Computed values

BeZn4S5 in R3m, (11-20)-oriented surface, t_film = 3.7 Å by PET-MAD-S 1.6 (machine-learned potential) → surface energy γ 0.4 J m⁻²
Ni2SnAs in Pmmn, (001)-oriented surface, t_film = 19.5 Å by mBEEF → density of states within about 0.2 eV of the Fermi energy 0.568 states/eV per atom